Computed values

Calculations on an aluminum interstitial defect in silicon-I (charge +2, Td symmetry, atom: the defect's Al, with 10 Si as neighbours) with r²SCAN yield an on-site force constant (stiffest axis, with all other atoms held) of 7.58 eV/Å², an on-site force constant (middle axis, with all other atoms held) of 7.52 eV/Å² and an on-site force constant (softest axis, with all other atoms held) of 7.48 eV/Å².